Formula & Space group & Case & Method & Remark & Result \\
\hline
β-Si$_{3}$N$_{4}$(10-10) with a mixed termination of 4.5 NH$_{2}$ nm⁻² and 4.5 NH nm⁻² & - & etch step (*N)3Si(NH2) + H2O(g) → (*N)3Si(OH) + NH3(g) (H2O replacing NH2), cell area 1.32 nm² & r2SCAN+rVV10 & not checked against measurements & pre-reaction adsorption energy (negative = favorable) -0.59 eV; reaction energy from separated reactants to separated products -0.66 eV; energy of reaction for the most favourable site examined, with reactants and products at infinite separation -0.79 eV; adsorbed product complex energy with respect to the isolated reactants -1.08 eV; desorption energy of the gas-phase product 0.42 eV \\
amorphous AlOF model & - & ligand transfer F* + SiCl2(CH3)2 → Cl* + SiFCl(CH3)2, which hands Cl to a top Al atom (originally bonded to 4 F and 2 O), 1.39 nm² supercell & RPBE//r2SCAN+rVV10 & not checked against measurements; one site of one small amorphous model; the starting site has a lower form & pre-reaction adsorption energy, negative for a bound state 0.12 eV; reaction energy from the separated reactants to the separated products 0.03 eV; final-state energy before desorption, relative to the separated reactants -0.12 eV; E$_{des}$ of the gaseous product 0.15 eV \\
Re(0001) at a terrace loading of 1.0 Br/nm² & - & etch step *ReBr2 + *Br → ReBr3(g) (the Re is an adatom, and takes Br from the terrace), 1.05 nm² supercell & r2SCAN+rVV10 & not checked against measurements & E$_{a}$ from an intermediate 1.40 eV; backward barrier from an intermediate 0.28 eV \\
a-InGaZnO (In:Ga:Zn = 3:1:2) & - & In atom (bonded to 5 O; 2.86 Å from the defect) at an O vacancy holding two H (charge +2; as one H on metal and a hydroxyl; the missing O was bonded to 2 In, 1 Ga and 1 Zn; nearest metals In at 2.0 Å, In at 2.2 Å, Ga at 2.2 Å, Zn at 2.9 Å and Ga at 3.4 Å) & HSE06 on r2SCAN geometries & such values missed their lab check, which had only other elements; a learned potential made the glass & nuclear quadrupole interaction constant C_Q(¹¹⁵In) -196 MHz \\
amorphous In-Zn mixed oxide with a molar In-to-Zn ratio of 1:2 & - & In atom (with a share of the trapped electrons; neighbours O at 2.09, 2.10, 2.17, 2.21 and 2.63 Å; nearest metal In at 2.96 Å; 2.31 Å from the defect) at an O vacancy holding one H (charge -1; as H on metal; the missing O was bonded to 4 In; nearest metals In at 1.9 Å, In at 2.2 Å, In at 2.3 Å, In at 2.7 Å and Zn at 2.9 Å) & r²SCAN & a learned potential made the glass; it may ionize in a larger cell; metals trap two of the electrons, and in HSE06 such forms are almost never as stable as charge +1 & gain ΔN$_{s}$ in sphere-integrated s-state occupation, referenced to the same atom in the defect-free system 0.06 \\
NiAl (nickel monoaluminide) & #221 & Mg$_{\mathrm{Al}}$ center & r²SCAN & not checked against measurements & ΔE$_{f}$ relative to the most stable Mg site (Ni-rich limit set by E$_{f}$ = 0 for a native defect) 0.00 eV; ΔE$_{f}$ relative to the most stable Mg site (Al-rich limit set by E$_{f}$ = 0 for a native defect) 0.00 eV; E$_{f}$ − E$_{f}$,min for Mg sites at mid-range chemical potentials 0.00 eV \\
isolated neutral H–Kr atom pair & - & lowest-energy electronic solution found, vs. two non-interacting atoms & scalar-relativistic CCSD(T) & not checked against measurements & interatomic potential at 0.6 Å 57.88 eV; interatomic potential at 0.7 Å 35.33 eV; interatomic potential at 0.8 Å 22.00 eV; interatomic potential at 0.9 Å 14.14 eV; interatomic potential at 1 Å 9.522 eV; interatomic potential at 1.1 Å 6.746 eV \\
methylated amorphous SiO$_{2}$ as a model for SiOCH, with 2.8 Si–CH$_{3}$ nm⁻² and 1.4 OH nm⁻² & - & reaction O-H* + MoCp2H2 → O-MoH(C5H5)2* + H2 (MoCp2H2 = bis(cyclopentadienyl)dihydridomolybdenum), surface cell area 1.45 nm² & rev-vdW-DF2//r2SCAN+rVV10 & r2SCAN+rVV10 missed its lab check on barriers; one patch of a glass that a learned potential made; the slab may have a lower form & activation energy from the adsorbed state 1.84 eV; ΔE$_{TS}$ (vs. separated reactants) 1.04 eV \\
bare amorphous InGaZnO4 & - & B atom (bonded to 3 F, and to O of the surface) of intact adsorbed BF3, coverage 0.86 per nm² & r2SCAN ΔSCF on r2SCAN+rVV10 geometries & not checked against measurements; one small patch, and a learned potential made the glass & XPS chemical shift of B 1s vs. B bonded to 3 F in BF$_{3}$(g) -3.06 eV; initial-state contribution to the B 1s core-level shift relative to B bonded to 3 F in gas-phase BF$_{3}$ -0.75 eV; core-hole screening part of the B 1s CLS relative to B coordinated to 3 F in an isolated BF$_{3}$ molecule -2.31 eV \\
Cu (copper) & #225 & solute element W at the (100)-oriented free surface, surface: vicinal (9 -1 1) (no reconstruction), step-edge direction: [011], terrace width: 11.4 Å, coverage: 1 W per 7.6 Å of step, W site: terrace adatom & GGA-PBEsol & converged only to about 0.04 eV & ΔΦ relative to the clean surface -0.35 eV \\
clean (110) surface of molybdenum & - & MoCl5 adsorbed on a full inhibitor layer of butylamine (bound by BuNH2 → C4H10N* + ½ H2; 5.9 per nm²), lateral cell area 1.54 nm², under 10 Pa of gas & transition-state theory on optB88-vdW//r2SCAN+rVV10 & not checked against measurements; each molecule is taken to wait as the bound ion; it binds more strongly between the inhibitors; the adsorbed precursor is ionized, so this holds only at about one per cell; with estimated vibrations & log10 of the equilibrium site occupancy (fraction of sites) by the intact molecule at 400 °C, neglecting reactions -2.2 \\
gaseous ZrEt & - & name: ethylzirconium & B2GP-PLYP-D3(BJ)//ωB97X-D3(BJ) & not checked against measurements; a ground state's spin is unsure; spin-contaminated & vertical electron affinity 0.48 eV; EA_ad 0.56 eV \\